Q: What does r2SCAN + transition-state theory give for interstitial H in amorphous InGaZnO4 of low density (5.24 g/cm³) (168-atom sample no. 4) (remark: a learned potential made the glass; the activation energy is too high, to judge by measurements)?
A: The log10 diffusion coefficient (cm²/s) of the defect with charge +1 at T = 100 °C is -18.2, the log10 diffusion coefficient (cm²/s) of the defect with charge +1 at T = 200 °C is -14.9, the log10 diffusion coefficient (cm²/s) of the defect with charge +1 at T = 300 °C is -12.7 and the log10 diffusion coefficient (cm²/s) of the defect with charge +1 at T = 400 °C is -11.2.

Q: What does r2SCAN+rVV10 give for Sn_3 cluster on TiN(111) with NH at 100% of the next-layer N sites (energetically preferred 3D or upright adsorption geometry) (remark: an idealized termination)?
A: The d_min(Sn-Sn) in the cluster is 2.78 Å, the d_min to surface H is 2.78 Å, the Q_Bader of the cluster is -0.35 e, the total Hirshfeld spin moment of the cluster is 1.1 μB and the adhesion energy of the cluster to the support, without cluster relaxation energy (positive = attractive) is 0.96 eV.